Calculated properties

Q: What does LDA on r2SCAN+rVV10 geometries give for a free-standing (101) film of 6 cation layers cut from tetragonal (P42/nmc) Hf0.5Zr0.5O2 (indexed on a 3.6 × 3.6 × 5.2 Å cell, Hf and Zr in alternate planes, 1×2 cell, bare, doped with 2 Y for Hf and 1 O vacancy per 90 Å² cell, dopants in the outermost cation layer at the face with the lower vacuum level before doping) (remark: the same calculation in r2SCAN+rVV10 missed its lab check; the doped film is only metastable)?
A: The segregation energy from the film's middle (negative if favorable) is -0.783 eV per Y.

Q: What does r2SCAN+rVV10 give for Hf0.5Zr0.5O2 (polar orthorhombic Pca2₁) doped with Mg on 6.25% of the cation sublattice and charge-balanced by vacancies on 3.12% of O sites (Hf15Zr15Mg2O62 SQS (one configuration), (001) film strained biaxially by 0%, collective polarization reversal, o-t-o path) (remark: this method missed its lab check; the tetragonal structure is distorted; real films switch at far lower fields)?
A: The intrinsic coercive field from the path's steepest slope (forward) is 11.0 MV/cm and the intrinsic coercive field from the path's steepest slope (backward) is 8.8 MV/cm.

Q: What does LDA give for tetragonal (P42/nmc) HfO2 with Y on 12.5% of the cation sites, Ge on 6.25% of the cation sites and compensating vacancies on 3.12% of the O sites (stress-free, one quasi-random Hf26Y4Ge2O62 cell) (remark: not checked against measurements; the tetragonal cell is distorted, and is tetragonal only on average)?
A: The mean optical permittivity is 5.00.

Q: What does r2SCAN give for a Ga atom (bonded to 4 O; 3.40 Å from the defect) (the lower in shift of 2 such) at an O vacancy holding one H (charge -1; as H on metal; the missing O was bonded to 2 In, 1 Ga and 1 Zn; nearest metals In at 2.1 Å, Zn at 2.1 Å, Ga at 2.3 Å, In at 2.9 Å and Ga at 3.4 Å) in amorphous indium gallium zinc oxide with an atomic ratio of In:Ga:Zn = 2:3:1 (remark: not checked against measurements; a learned potential made the glass; it may ionize in a larger cell; metals trap two of the electrons, and in HSE06 such forms are almost never as stable as charge +1; without the cell's charged background, about 0.2 eV higher per unit of positive charge; with the core hole its sign may differ)?
A: The initial-state Ga 1s binding-energy shift (relative to its element's mean in the defect-free film) is -0.04 eV and the initial-state Ga 1s binding-energy shift (relative to the same atom without the defect) is 0.16 eV.

Task: estimate the LAK on r2SCAN geometries result for heavily S-doped InN (P6₃mc) at a doping level of 4.5×10²⁰ cm⁻³ (1.39% of N replaced) (periodically doped with neutral impurities, r2SCAN cell parameters from before doping, excluding SOC) (remark: not checked against measurements).
Answer: dopant scattering potential for electrons (rms matrix element times cell volume, between states 0.37 Å⁻¹ apart and 0.90 eV from the band edge) 29 eV Å³

Task: estimate the LAK on r2SCAN geometries result for AlN:Se (P63mc, [Se] = 1.3×10²¹ cm⁻³, 2.78% of N sites) (supercell with periodic neutral dopants, lattice constants from r2SCAN for the undoped host, m site, no spin-orbit) (remark: not checked against measurements).
Answer: magnetic moment per dopant 1 μB, magnetic moment on Se 0.00 μB and magnetic moment on Se's neighbors 0.13 μB

Task: estimate the r2SCAN + T-matrix and Boltzmann transport result for an interstitial Zn atom (Zn_{i}) in hexagonal GaN (charge state 0, 1×10²⁰ defects per cm³) (remark: this method missed its lab check).
Answer: mean phonon-defect scattering rate from the force-constant change alone (1 THz) 0.076 ns⁻¹, mean phonon-defect scattering rate from the force-constant change alone (1.5 THz) 0.43 ns⁻¹, mean phonon-defect scattering rate from the force-constant change alone (2 THz) 1.7 ns⁻¹, mean phonon-defect scattering rate from the force-constant change alone (3 THz) 20 ns⁻¹, mean phonon-defect scattering rate from the force-constant change alone (4 THz) 110 ns⁻¹ and mean phonon-defect scattering rate from the force-constant change alone (6 THz) 100 ns⁻¹

Task: estimate the harmonic transition-state theory on rev-vdW-DF2 result for the reaction cyclo[CH2CH2CHCHCH2CHCHCH]* → cyclo[CH2CH2CHCHCHCHCHCH]* + H* on Al/Cu-terminated η2-CuAl(001) (axes b < c < a) (remark: this method missed its lab check on barriers).
Answer: log10 of the forward rate constant in s⁻¹ (200 °C) 5.4, log10 of the forward rate constant in s⁻¹ (300 °C) 6.8, log10 of the forward rate constant in s⁻¹ (400 °C) 7.9 and log10 of the backward rate constant in s⁻¹ (300 °C, per site at unit coverages) 4.6

Q: What does rev-vdW-DF2 give for the surface reaction Ru(CO)5(ads) → Ru(CO)4(ads) + CO(ads) on NH-covered Ru(0001) (7.5 NH per nm²) (supercell area of 1.59 nm²) (remark: this method missed its lab check on clean surfaces' barriers; a ligand is bound by another atom than usual; an adsorbed state may be short-lived; it may split as it lands; the layer has a lower arrangement that the search missed)?
A: The activation barrier from the adsorbed reactant is 0.08 eV.

Task: estimate the PW6B95-D3(BJ)//ωB97X-D3(BJ) result for the gas-phase oxidative addition RhH(PF3)3 + H2O → RhH2(OH)(PF3)3 (remark: the same calculation in ωB97M-V missed its lab check on transition metals' reaction enthalpies; a species has a lower, rearranged form).
Answer: reaction enthalpy at 298 K 60.7 kJ/mol

Q: What does r2SCAN give for a dangling bond on an N atom bonded to three Ga, near the Al2O3–GaN(0001) interface (1.0 Å into the GaN from interface 2, the N face, (000-1), of GaN against Al2O3, total charge 0, reaction: N-H → bare N + H on a nearby anion) (remark: one path at one site in one model; not checked against measurements)?
A: The forward barrier is 1.60 eV, the reverse barrier is 0.08 eV and the reaction energy (final less initial state) is 1.53 eV.

Q: What does optB88-vdW//rev-vdW-DF2 give for the dissociation of Ni(cyclo[CCHCHCHCH])(CH2CHCH2)* into Ni(CH2CHCH2)* and cyclo[CCHCHCHCH]* on the Al-terminated NiAl(100) surface (remark: this method puts whole depositions too far uphill; an adsorbate's ring lies on the surface, and has nearly left its metal)?
A: The reaction energy (each species adsorbed separately) is -0.54 eV.

Task: estimate the r2SCAN result for a Ga–La defect pair (Ga_{Hf}–La_{Zr}) in HfZrO4 in Pc (polar orthorhombic phase, alternating Hf/Zr (001) layers, charge state -2) (remark: such values missed their lab check).
Answer: initial-state O 1s binding-energy shift from the perfect crystal (one atom 1.0 Å from the defect's centre) -0.62 eV, initial-state O 1s binding-energy shift from the perfect crystal (one atom 2.1 Å from the defect's centre) -0.43 eV, initial-state O 1s binding-energy shift from the perfect crystal (one atom 2.2 Å from the defect's centre) -0.14 eV, initial-state O 1s binding-energy shift from the perfect crystal (one atom 2.6 Å from the defect's centre) -0.32 eV, initial-state O 1s binding-energy shift from the perfect crystal (one atom 2.9 Å from the defect's centre) -0.70 eV and initial-state O 1s binding-energy shift from the perfect crystal (one atom 3.0 Å from the defect's centre) -0.38 eV

Q: What does r2SCAN give for a Ga atom (bonded to 4 O at 1.81 to 1.86 Å) in amorphous In-Ga-O with In:Ga = 1:1 (undefected host, quenched structure no. 8) (remark: such values missed their lab check; a learned potential made the glass)?
A: The quadrupole coupling C_Q of ⁷¹Ga is 16.4 MHz and the field-gradient asymmetry η is 0.63.

Q: What does rev-vdW-DF2 give for SiCl4 adsorbed on Si-terminated NiSi2(111) precovered with 15.6 Ni per nm² (1.15 nm² cell) (remark: this method missed its lab check on clean surfaces; it binds differently on the clean surface)?
A: The change in adsorption energy from the clean surface (positive if weaker) is -0.46 eV.

Task: estimate the ωB97M-V/SMD//B3LYP-D4 result for Si–O bond cleavage in Si(OH)3-OHf(OH)3 (hafnium silicate cluster model) by HF2⁻ in aqueous solution (3 additional explicit water molecules, 1 M etchant, associative mechanism) (remark: this method missed its lab check; the metal has fewer neighbors than in many solids, so may react far more easily than its film; the metal may hold too few waters; forms with a further bridge, which can be much lower, were left out).
Answer: log10 of the Eyring rate per bond in s⁻¹ (25 °C, 1 mol/L of etchant) 3.0

Q: What does G0W0@ωB97X-D3(BJ)//ωB97X-D3(BJ) give for gaseous CoF(NH2) (name: amidofluorocobalt) (remark: not checked against measurements)?
A: The binding energy of occupied level 19 (counted from the highest, with levels of like energy grouped) is 26.2 eV and the binding energy of occupied level 20 (counted from the highest, with levels of like energy grouped) is 34.4 eV.

Task: estimate the LAK on r2SCAN geometries result for a Ga atom (bonded to 4 O; 2.37 Å from the defect) at an O vacancy (charge +2; the missing O was bonded to 3 Ga; nearest metals Ga at 1.9 Å, Ga at 2.1 Å, Ga at 2.4 Å, Ga at 3.1 Å and In at 3.3 Å) in amorphous In-Ga-O with In:Ga = 1:2 (remark: such values missed their lab check; a learned potential made the glass).
Answer: quadrupole coupling C_Q of ⁷¹Ga 27.6 MHz

Task: estimate the PBEsol result for the solute In on the (110) surface of W in Im-3m (unreconstructed, with the step along [1-11], on the vicinal (5 4 -1) surface with terraces 11.6 Å wide, one In per 8.2 Å of step, with In in place of a step-edge W atom) (remark: converged only to about 0.04 eV).
Answer: change in the work function from the clean surface's -0.03 eV

Q: What does ωB97M-V/SMD//B3LYP-D4 give for H3PO4-induced splitting of Ge(SiH3)3-OH (SiGe model cluster) at its Ge–O bond under aqueous conditions (adduct-free direct pathway, 1 M etchant, 3 added explicit waters) (remark: this method missed its lab check)?
A: The electronic energy of the reactant complex relative to the separated reactants is -47.5 kJ/mol, the electronic energy of the transition state relative to the separated reactants (Ge-O forms, Ge-O breaks and 2 H transfers) is -11.1 kJ/mol and the electronic energy of the product complex relative to the separated reactants is -69.3 kJ/mol.

Q: What does ωB97X-D3(BJ) give for the gas-phase ligand exchange RhCl3 + BBr3 → RhBrCl2 + BBr2Cl?
A: The B-Br distance (reacting bond in the second reactant) is 1.89 Å, the B-Br Mayer bond order (reacting bond in the second reactant) is 1.38 and the Hirshfeld charge on the B in the second reactant is 0.09 e.

Task: estimate the r2SCAN result for a Ga atom (neighbours O at 1.82, 1.88, 1.89 and 1.89 Å; nearest metal Ga at 3.02 Å; 2.87 Å from the defect) at interstitial H (charge +1; as a hydroxyl; nearest metals Ga at 2.4 Å, Ga at 2.5 Å, Zn at 2.6 Å, Zn at 2.7 Å and Ga at 2.9 Å) in amorphous indium gallium zinc oxide with an atomic ratio of In:Ga:Zn = 1:3:6 (remark: not checked against measurements; a learned potential made the glass; without the cell's charged background, about 0.2 eV higher per unit of positive charge; with the core hole its sign may differ).
Answer: initial-state Ga 1s binding-energy shift (relative to its element's mean in the defect-free film) 0.20 eV and initial-state Ga 1s binding-energy shift (relative to the same atom without the defect) 0.54 eV

Q: What does HSE06 give for a Si atom (bonded to 3 O at 1.63 to 1.65 Å and 1 Si at 2.41 Å; 1.5 Å from the defect's centre; 1.3 Å into the amorphous SiO2 from the interface) at an O vacancy (charge 0; 2.7 Å into the amorphous SiO2 from the interface) in a stack of SiO2 on Si0.5Ge0.5(001) strained to Si (remark: one small model of the interface; the alloy is an ordered stand-in)?
A: The intrinsic-atomic-orbital (IAO) charge of Si (ground state) is 1.37 e.

Q: What does HSE06 give for Al on Zn's site next to Li on Zn's site in InGaZnO4 in P2/m (with its cations ordered, net spin 1 μB at charge +1 and 0 μB at charge 0) (remark: from an extrapolated curve; such barriers missed their lab check, and real ones can be far lower)?
A: The Marcus capture barrier (electron capture at charge +1) is 0.39 eV, the classical capture barrier from the configuration-coordinate curves (hole capture at charge 0) is 0.24 eV and the Marcus capture barrier (hole capture at charge 0) is 0.22 eV.

Q: What does DD-PBE0 on HSE06 geometries give for a F–N defect pair (F_{O}–N_{O}) in theta-Al2O3 in C2/m (charge -1, spin 1/2, on the O site with 3 Al at a mean 1.83 Å and the O site with 4 Al at a mean 1.93 Å, about C1 symmetry, nucleus: O with 3 Al at 1.78 to 1.88 Å, 3.4 Å from the atom with the most spin) (remark: this charge is never the stable one)?
A: The isotropic ¹⁷O hyperfine coupling a is -95.3 MHz, the axial ¹⁷O hyperfine coupling b (A∥ = a + 2b) is -5.98 MHz, the quadrupole coupling eQVzz/h of ¹⁷O is 3.12 MHz and the net spin on the atom (in its Voronoi cell) is 0.064 electrons.

Task: estimate the harmonic transition-state theory on RPBE//rev-vdW-DF2 result for the elementary step Rh(CH2CHCH2)3* + O* → Rh(CH2CHCH2)2* + CH2CH(CH2)O* on Rh(100) (remark: the barrier may be far too high, as the path may not begin at the reactant's lowest pose; the path may not begin at the reactant's pose; DFT didn't follow the whole path).
Answer: log10 of the backward rate constant in s⁻¹ (300 °C, per site at unit coverages) 1.4

Q: What does r2SCAN+rVV10 give for the reaction TiCl3* → TiCl2* + Cl* (further dissociation; following TiCl4 → TiCl3* + Cl*; the grafted Ti is bonded to two O of the surface) on clean monoclinic ZrO2(-111) (1.33 nm² supercell) (remark: not checked against measurements)?
A: The reaction energy is -0.11 eV.

Q: What does r2SCAN+rVV10 + transition-state theory with a kT/h prefactor give for an O DB with two Hf back bonds near the amorphous HfO2/monolayer MoS2 interface (1.2 Å into the amorphous HfO2 from interface 1, total charge 0, reaction: O-H + H′2 → O-H′ + HH′) (remark: one path at one site in one model; not checked against measurements)?
A: The log10 of the zero-point-corrected forward rate per second (at 125 °C) is -0.5, the log10 of the zero-point-corrected forward rate per second (at 400 °C) is 5.2, the log10 of the zero-point-corrected reverse rate per second (at 125 °C) is -0.5 and the log10 of the zero-point-corrected reverse rate per second (at 400 °C) is 5.2.

Task: estimate the r2SCAN result for an O atom (bonded to 2 Ga and 1 Zn; 2.91 Å from the defect) at an O vacancy holding two H (charge 0; as two H on metals; the missing O was bonded to 1 Ga and 2 Zn; nearest metals Ga at 1.8 Å, Zn at 2.0 Å, Zn at 2.1 Å, Zn at 2.8 Å and Zn at 3.7 Å) in amorphous Ga-Zn oxide (Ga:Zn = 1:1) (remark: not checked against measurements; a learned potential made the glass; with the core hole its sign may differ).
Answer: initial-state O 1s binding-energy shift (relative to its element's mean in the defect-free film) -0.34 eV and initial-state O 1s binding-energy shift (relative to the same atom without the defect) 0.23 eV

Task: estimate the r2SCAN+rVV10//rev-vdW-DF2 result for the cyclopentadienyl complex [HfCp(N(CH3)2)3] on the (Hf,N)-terminated HfN(100) facet (remark: the same calculation in rev-vdW-DF2 missed its lab check on binding energies; some starts fell apart, so it may be short-lived).
Answer: harmonic free energy of adsorption at 10 Pa (200 °C) -1.13 eV, harmonic free energy of adsorption at 10 Pa (300 °C) -0.75 eV and harmonic free energy of adsorption at 10 Pa (400 °C) -0.37 eV

Q: What does HSE06 give for an As vacancy near the interface of Al2O3 on In-terminated InAs(001) (2.0 Å into the InAs from interface 1, the upper cation-terminated (001) face of InAs against Al2O3, at a site bonded to 4 In) (remark: one site in one model)?
A: The net spin moment (charge state -3) is 0.00 μB and the shortest distance across the vacancy, In-In (charge state -3) is 2.94 Å.

Task: estimate the RPBE + defect scattering theory result for a N–vacancy defect pair (N_{i}–V_{Sc}) in Al2Sc in Fd-3m (in a hole beside the vacant site) (remark: not checked against measurements).
Answer: residual resistivity in the dilute limit 46.0 μΩ cm per at.%